Computed values

Formula; Space group; Case; Theory; Result
HfTaZr2Nb4W4; Pmm2; -; PBEsol; "density of states within about 0.4 eV of the Fermi level 0.730 states/eV per atom; energy of mixing from HfZrNb2W2 and TaZrNb2W2 in the Pmma structure -2.631 meV/atom"
HfZrTi4N6; C2/m; C substituting for N (next to 1 Hf, 3 Ti and 2 Zr), 8.33% C; PBEsol; density of states within about 0.4 eV of the Fermi level 0.364 states/eV per atom
ordered Ta0.75Nb0.25C; Cmmm; point defect P_C (next to 1 Nb and 5 Ta), 1 in 16; vdW-DF; density of states within about 0.4 eV of the Fermi level 0.329 states/eV per atom
PtNiGe2; Pmn21; (100) surface, 7.2 Å film; rev-vdW-DF2; density of states within about 0.4 eV of the Fermi level 0.520 states/eV per atom
NbSSe; R3m; P substituting for S, 25% P; PBE; density of states within about 0.4 eV of the Fermi level 0.599 states/eV per atom
Ag2 Cu2 Ni8 Sb3 Sn1; I4/mmm; -; LDA; density of states within about 0.4 eV of the Fermi level 0.545 states/eV per atom
Al2 N1 P1; R-3m; point defect Si_N, 1 in 7; r2SCAN; density of states within about 0.4 eV of the Fermi level 0.168 states/eV per atom
Al6 Nb1 Ti1; C2/m; point defect Zn_Al (next to 8 Al, 1 Nb and 3 Ti), 16.7% Zn; TPSS; density of states within about 0.4 eV of the Fermi level 0.426 states/eV per atom
Ag3 Al1 Cu3 Sn1; Pm; point defect Pd_Cu (site 1 of 3), 1 in 12; PBEsol; density of states within about 0.4 eV of the Fermi level 0.290 states/eV per atom
S2 Ta1; -; point defect Br_S in a sheet, under +1% of biaxial strain in its plane, 1 in 24; PBE; density of states within about 0.4 eV of the Fermi level 0.537 states/eV per atom
C1 Ge3 Si12; I-4m2; -; GFN1-xTB (tight binding); "density of states within about 0.4 eV of the Fermi level 0.188 states/eV per atom; energy of mixing from GeSi3 and CSi3 in the P-4m2 structure 37.73 meV/atom"
PbSiGe2; P-4m2; neutral F interstitial, 32-atom cell; LDA; density of states within about 0.4 eV of the Fermi level 0.186 states/eV per atom
Mo1 S4 V1; P-6m2; -; LDA; "density of states within about 0.4 eV of the Fermi level 0.404 states/eV per atom; largest spin moment on one atom 0.010 μB; spin polarisation near the Fermi level -10.74 %"
Nb1 Se4 W1; P-6m2; point defect Sb_Se (next to 3 Nb), 1 in 16; GFN1-xTB (tight binding); density of states within about 0.4 eV of the Fermi level 0.606 states/eV per atom
ordered ZrS1.5Te0.5; P3m1; point defect v_S^0 (site 1 of 3), 24-atom cell; LDA; density of states within about 0.4 eV of the Fermi level 0.469 states/eV per atom
ordered Hf0.5Zr0.5SeTe; P3m1; -; r2SCAN; density of states within about 0.4 eV of the Fermi level 0.131 states/eV per atom